{"formula": "2×1-reconstructed (100) face of silicon with one hydrogen atom chemisorbed on every dimer atom", "case": "band of the C-C stretch of CH3 bonded to C (mixed with the N-C stretch of CH3 bonded to N; N-C stretch of CH2 bonded to C and N; the 2nd highest in wavenumber of 3 such; one mode per cell) at the reacting site after the step Si-H* + Hf(NEtMe)4 → Si-Hf(NEtMe)3* + HNEtMe, 1.2 nm² per periodic cell", "xc": "r2SCAN+rVV10", "remark": "not checked against measurements; the product may have lower forms", "IR intensity per cell from the dynamic dipole normal to the surface [km/mol]": 0.4}
{"formula": "a-InGaZnO (In:Ga:Zn = 2:1:3)", "case": "Zn atom (with a share of the trapped electrons; neighbours O at 1.93, 2.00 and 2.01 Å; nearest metal In at 2.52 Å; 1.86 Å from the defect) at an O vacancy (charge 0; the missing O was bonded to 3 In and 1 Zn; nearest metals In at 1.7 Å, Zn at 1.9 Å, In at 2.5 Å, In at 2.6 Å and In at 3.2 Å)", "xc": "HSE06 on r2SCAN geometries", "remark": "such values missed their lab check; a learned potential made the glass; includes a lasting rearrangement of the glass", "⁶⁷Zn quadrupole coupling constant (C_Q) [MHz]": 15.5, "electric field gradient asymmetry parameter": 0.21}
{"formula": "AlN", "case": "titanium–germanium defect pair (Ti_Al–Ge_Al), charge -1, spin 1/2, about Cs symmetry, nucleus: Ge with 3 N at 1.96 to 1.98 Å and 1 Ti at 2.62 Å, part of the defect, 2.62 Å from the atom with the most spin", "xc": "PBEsol on HSE06 geometries", "⁷³Ge NQCC (eQV_zz/h) [MHz]": 53.6, "Voronoi spin population of the atom [electrons]": 0.059}
{"formula": "W", "sg": "Im-3m", "case": "vacancy-assisted potassium migration, W-site substitutional–vacancy pair, vacancy also on the W site", "xc": "optB86b-vdW on r2SCAN geometries", "remark": "the same calculation in r2SCAN missed its lab check on differences between solutes", "activation energy of diffusion with equilibrium vacancies [eV]": 4.48, "Ea for diffusion at constant cv [eV]": 1.20}
{"formula": "Co_4/SiO2(101) (α-cristobalite, 4.9 NH2 nm⁻²)", "xc": "r2SCAN+rVV10", "remark": "the surface is metastable, as it has a lower form; this method missed its lab check; reactions weren't searched for, so a lower one may exist", "energy of the configuration with broken surface bonds relative to the lowest-energy intact one [eV]": -0.88}
{"formula": "bare Ir(111) surface", "case": "Ga atom (in C2H5Ga; bonded to C, and to 3 Ir of the surface) of reacted GaEt3 (split into C2H5Ga (on Ir) and 2 × C2H5 (on Ir)), adsorption density 0.98 nm⁻²", "xc": "r2SCAN ΔSCF on r2SCAN+rVV10 geometries", "remark": "not checked against measurements; other products may be lower", "ΔBE(Ga 2p3/2) + Φ(adsorbate-free surface), relative to Ga coordinated to 3 C in gaseous GaEt3 [eV]": -1.14, "initial-state part of the Ga 2p3/2 shift (relative to Ga bonded to 3 C in gaseous GaEt3, after adding the adsorbate-free surface's work function) [eV]": 1.88, "final-state (screening) part of the Ga 2p3/2 shift (relative to Ga bonded to 3 C in gaseous GaEt3, after adding the adsorbate-free surface's work function) [eV]": -3.02}
{"formula": "decomposition of surface-bound BH3 to surface-bound BH2 and H on Mo(110) with 6.2 coadsorbed I atoms per nm²", "case": "slab cell with a surface area of 1.12 nm²", "xc": "RPBE//rev-vdW-DF2", "remark": "not checked against measurements", "energy change of the surface reaction, each species adsorbed on its own [eV]": -0.34}
{"formula": "isolated Mg(ads) at step B (triangular microfacet) of Al(111)", "xc": "DFT-PBEsol", "E(step foot) − E(terrace) [eV]": -0.647}
{"formula": "amorphous SrTiO3", "case": "reaction Sr-O + HF → Sr-F + H-O of one molecule with one Sr-O bond, mean over 3 typical bonds", "xc": "rev-vdW-DF2 on r2SCAN+rVV10 geometries", "remark": "the same calculation in r2SCAN+rVV10 missed its lab check on reaction energies; a learned potential made the glass; the search is unsure in glasses with a metal; at some sites the attacked bond doesn't fully break", "reaction energy ΔE referenced to the isolated molecule and the bare glass, negative if favorable [eV]": -0.74}
{"formula": "a-Ga-Zn-O (cation ratio Ga:Zn = 2:1)", "case": "O atom (of a hydroxyl; neighbours Ga at 1.90 Å (which has 3 O), Zn at 1.95 Å (4 O); H at 0.988 Å; 0.99 Å from the defect) at interstitial H (charge -1; as a hydroxyl; nearest metals Ga at 2.3 Å, Zn at 2.5 Å, Ga at 2.7 Å, Zn at 2.8 Å and Ga at 2.9 Å)", "xc": "LAK on r2SCAN geometries", "remark": "such values missed their lab check; a learned potential made the glass; metals trap two of the electrons", "C_Q(¹⁷O) [MHz]": 5.87, "electric field gradient asymmetry parameter": 0.79}
{"formula": "excess Ge atom in non-crystalline AlN", "case": "εF = Eg/2, referenced to the VBM", "xc": "PBEsol on r2SCAN geometries", "remark": "not checked against measurements; a learned potential made the glass; no lower charge was tried", "thermodynamically stable charge state [e]": 0.00}
{"formula": "gaseous Ni(CO)3(NCMe)", "case": "name: (acetonitrile)tricarbonylnickel", "xc": "G0W0@ωB97X-D3(BJ)//ωB97X-D3(BJ)", "remark": "not checked against measurements", "binding energy of occupied level 7 counted down from the HOMO, degenerate levels counted once [eV]": 16.0, "binding energy of occupied level 8 counted down from the HOMO, degenerate levels counted once [eV]": 16.8, "binding energy of occupied level 9 counted down from the HOMO, degenerate levels counted once [eV]": 18.1, "binding energy of occupied level 10 counted down from the HOMO, degenerate levels counted once [eV]": 18.3, "binding energy of occupied level 11 counted down from the HOMO, degenerate levels counted once [eV]": 18.6, "binding energy of occupied level 12 counted down from the HOMO, degenerate levels counted once [eV]": 25.6}
{"formula": "WF6 adsorbed on the silicon-terminated (112) face of tetragonal WSi2 already covered with 4.8 iodine atoms per square nanometer", "case": "slab cell with a surface area of 1.24 nm²", "xc": "RPBE//rev-vdW-DF2", "remark": "the same calculation in rev-vdW-DF2 missed its lab check on clean surfaces; it binds differently on the clean surface", "ΔΔE_ads vs. clean surface (positive = weaker binding) [eV]": 0.40}
{"formula": "HfZrO4", "sg": "Pc", "case": "nitrogen–nitrogen defect pair (N_O–N_O), polar orthorhombic phase, Hf and Zr in alternate (001) planes, charge -1, spin 1/2, on the O site with 2 Hf and 1 Zr at a mean 2.11 Å and the O site with 2 Hf and 2 Zr at a mean 2.19 Å, about C1 symmetry, nucleus: Hf with 6 O at 2.04 to 2.25 Å and 1 N at 2.17 Å, 2.17 Å from the atom with the most spin", "xc": "PBEsol on HSE06 geometries", "remark": "this charge is never the stable one", "Voronoi spin population of the atom [electrons]": -0.003}
{"formula": "Ni2Al3", "sg": "P-3m1", "case": "freestanding (11-20) thin film (t = 1.4 nm), 7-layer slab at 300 K, current in the [1-100] direction", "xc": "RPBE on rescaled r2SCAN geometries", "remark": "not checked against measurements", "ballistic Landauer conductance per unit width at μ − EF = -0.2 eV [G₀/nm]": 10.5, "ballistic Landauer conductance per unit width at μ − EF = -0.1 eV [G₀/nm]": 10.2, "ballistic Landauer conductance per unit width at μ − EF = +0.1 eV [G₀/nm]": 10.0, "ballistic Landauer conductance per unit width at μ − EF = +0.2 eV [G₀/nm]": 10.3}
{"formula": "solid Cr(C5H5)(allyl)(CO)2", "case": "molecular crystal, SG P21/c, 8 f.u./primitive cell, disordered structure treated as ordered", "xc": "rev-vdW-DF2", "remark": "this method missed its lab check on differences between like compounds", "Δ_subE_ZPE [kJ/mol]": -3.8}
{"formula": "Al diffusion along the symmetric tilt grain boundary of hcp Ru with boundary plane (10-12) and tilt axis [1-210]", "xc": "DFT-PBEsol", "remark": "the same calculation in r2SCAN missed its lab check; may depend on the cell's width", "minimum activation energy over directions, referenced to bulk diffusion [eV]": -1.26, "activation enthalpy of s·δ·Dgb relative to volume diffusion, lowest-energy direction [eV]": -1.87}
{"formula": "interstitial Si near the interface of HfO2/SiO2 on Si(001)", "case": "0.4 Å into the amorphous SiO2 from interface 2, the first interface of SiO2 with HfO2, bonded to 3 O + 1 Si at charge +2, bonded to 3 O + 1 Si at charge 0", "xc": "hybrid DFT (HSE06)", "remark": "one site in one model; shallow levels aren't counted; includes a wider rearrangement of the stack", "equilibrium charge state for any Fermi level position in the Si gap [e]": 2}
{"formula": "CdI2-type ZnBr2 on PtSe2 in antiparallel AbC AcB stacking", "case": "stacking listed bottom to top, anions in uppercase, layers strained to a common in-plane lattice constant", "xc": "optB86b-vdW", "remark": "not checked against measurements; sensitive to the choice of valence shells", "d_int (distance between the layers' facing atomic planes) [Å]": 3.155}
{"formula": "aqueous oxidation of the Si-Si bond of SiH-Si under the dimer of a nine-atom cage cut from Si(100) and capped with H (a cluster model of silicon) by peracetic acid", "case": "extra explicit H2O: 3, etchant: 1 mol/L, reaction type: multistep oxidation", "xc": "ωB97M-V/SMD//B3LYP-D4", "remark": "this method missed its lab check", "ΔG‡(25 °C, largest rise from reactants or any earlier minimum) [kJ/mol]": 108.4, "log10 of the pseudo-first-order Eyring rate constant per bond in s⁻¹ at 25 °C and 1 mol/L etchant": -6.2, "log10 of the bimolecular Eyring rate constant per bond (L mol⁻¹ s⁻¹, 25 °C, dilute limit)": -6.2}
{"formula": "reaction Si(SiH3)2(OH)-SiH3 + NH3 (Si-Si cleavage, aqueous, Si cluster model)", "case": "with 3 extra explicit water molecules and 1 M etchant, via an associative route", "xc": "ωB97M-V/SMD//B3LYP-D4", "remark": "this method missed its lab check", "G_rel of the reactant complex (RC) at 25 °C, with the infinitely separated reactants set to zero [kJ/mol]": 20.9, "free-energy difference at 25 °C (first intermediate, an adduct, minus separated reactants) [kJ/mol]": 56.5, "free energy of intermediate 2, with the bond cleaved and a new group on the centre, relative to the isolated reactants at 25 °C [kJ/mol]": 105.7, "ΔG(TS3, H transfer) vs. separated reactants at 25 °C [kJ/mol]": 106.3, "free energy of the product complex with respect to the isolated reactants at 25 °C [kJ/mol]": -34.7}
{"formula": "Hf0.25Zr0.75O2:Gd (Pca2₁, 6.25% cation-site substitution, 1.56% of O sites vacant for charge balance)", "case": "stress-free boundary conditions, one quasirandom Zr23Hf7Gd2O63 simulation cell, whole-cell polarization switching that swaps polar and spacer layers", "xc": "DFT (LDA)", "remark": "not checked against measurements", "ΔEsw (switching barrier) [meV per formula unit]": 33.7, "energy offset of the reversed-polarization state from the starting state, without dopant migration [meV per formula unit]": 18.5, "Psp (half the switching charge along c) [μC/cm²]": 50.3}
{"formula": "C", "sg": "Fd-3m", "case": "magnesium–vacancy pair (V_C–Mg_C), charge +1, spin 3/2, about C2h symmetry, nucleus: C with 4 C at 1.54 to 1.56 Å, 4.46 Å from the atom with the most spin, mean of 8 alike", "xc": "PBEsol on HSE06 geometries", "remark": "a state with opposed spins is lower; the ground state is unsure; not a gapped ground state in this method", "carbon-13 contact hyperfine coupling [MHz]": 4.69, "anisotropic ¹³C HFC A_aniso (A∥ = A_iso + 2A_aniso) [MHz]": 0.93, "Voronoi spin population of the atom [electrons]": 0.020}
{"formula": "H2O* → OH* + H* on EtCp-precovered Rh(211) (1.7 EtCp/nm²)", "case": "slab cell with a surface area of 1.78 nm²", "xc": "RPBE//rev-vdW-DF2", "activation energy (Ea) relative to the adsorbed reactant state [eV]": 0.91, "reverse activation barrier from the separately adsorbed products [eV]": 1.28}
{"formula": "a-In-Zn-O (cation ratio In:Zn = 1:5)", "case": "In atom (bonded to 4 O and 1 H; to 5 O without the defect; 2.03 Å from the defect) at an O vacancy holding one H (charge +1; as H on metal; the missing O was bonded to 2 In and 2 Zn; nearest metals Zn at 2.0 Å, Zn at 2.0 Å, In at 2.2 Å, In at 2.9 Å and Zn at 3.2 Å)", "xc": "LAK on r2SCAN geometries", "remark": "such values missed their lab check, which had only other elements; a learned potential made the glass", "¹¹⁵In quadrupolar coupling constant C_Q [MHz]": -311}
{"formula": "a-InGaZnO (In:Ga:Zn = 1:3:2)", "case": "Ga atom (with a share of the trapped electrons; neighbours O at 1.88, 1.91, 2.03 and 2.16 Å; nearest metal Ga at 2.44 Å; 1.58 Å from the defect) at an O vacancy (charge 0; the missing O was bonded to 1 In and 2 Ga; nearest metals Ga at 1.6 Å, Ga at 1.8 Å, In at 2.5 Å, Ga at 3.0 Å and Zn at 3.2 Å)", "xc": "HSE06 ΔSCF on r2SCAN geometries", "remark": "not checked against measurements; a learned potential made the glass", "Ga 2p BE shift vs. mean Ga BE of the defect-free film [eV]": -0.31}
{"formula": "a-Ga-Zn-O (cation ratio Ga:Zn = 5:1)", "case": "Ga atom (bonded to 5 O; 3.30 Å from the defect) at an O vacancy holding one H (charge +1; as H on metal; the missing O was bonded to 3 Ga; nearest metals Ga at 1.7 Å, Ga at 2.3 Å, Ga at 2.5 Å, Ga at 2.9 Å and Ga at 3.3 Å)", "xc": "DFT (r2SCAN)", "remark": "such values missed their lab check; a learned potential made the glass", "⁷¹Ga quadrupole coupling constant (C_Q) [MHz]": 20.3, "electric field gradient asymmetry parameter": 0.63}
{"formula": "substitutional As on one Al site 2.9 Å below the Al-terminated NiAl(100) surface", "xc": "BEEF-vdW on rescaled rev-vdW-DF2 geometries", "remark": "the same calculation in rev-vdW-DF2 missed its lab check on pure metals; the clean slab may be magnetic", "substitution energy E_sub with AsH3 gas minus 3/2 H2 as the As reservoir and solid Al as the Al reservoir [eV]": 1.04}
{"formula": "monoclinic HfO2", "sg": "P21/c", "case": "interstitial Co, charge -1, atom: Hf with 7 O at 2.04 to 2.35 Å and 1 Co at 2.57 Å, 2.6 Å from the defect", "xc": "HSE06 ΔSCF on r2SCAN geometries", "remark": "such values missed their lab check, which had only other elements; the frozen core may make Hf's shifts 10 to 20% too large", "binding-energy shift of the Hf 4f photoemission peak from its position in the defect-free material [eV]": -1.18}
{"formula": "adsorbate-free rutile-type TiO2(110)", "case": "reaction Ti(SCH3)* + CH3SH(g) → Ti(SCH3)2* + H* (on O) at a top Ti atom (originally bonded to 5 O), 1.15 nm² slab cell", "xc": "HSE06-D3(BJ)//r2SCAN+rVV10", "remark": "not checked against measurements; a state may be metastable; sensitive to the slab's thickness", "reaction energy ΔE for taking up the ligand [eV]": -0.47}
{"formula": "MoP", "sg": "P-6m2", "case": "Cl bound to the Mo vacancy, Cl adjacent to 2 Mo and 6 P, including the cost of creating the Mo vacancy, relative to gas-phase Cl2 and pure molybdenum", "xc": "DFT (r2SCAN)", "remark": "not checked against measurements", "solution energy without ZPE correction [eV]": 5.11, "ZPE-corrected solution energy [eV]": 5.15}
{"formula": "SiHI2 adsorbed on the Si-terminated (110) face of Mo3Si after preadsorption of 3.0 CO species per nm²", "case": "slab cell with a surface area of 1.35 nm²", "xc": "optB88-vdW//rev-vdW-DF2", "remark": "the same calculation in rev-vdW-DF2 missed its lab check on clean surfaces; an adsorbed state may be short-lived", "ΔΔE_ads vs. clean surface (positive = weaker binding) [eV]": -0.04}